Simulation summary

We ran r²SCAN on an added boron atom in amorphous WN (averaged over cells) (remark: not checked against measurements; a most stable site has a host atom moved to another place, and a lower one may have been missed; one hop may have a higher saddle; an unconverged hop may be higher; a learned potential made the glass) and found that its zero-point correction to the activation energy of diffusion is -0.04 eV.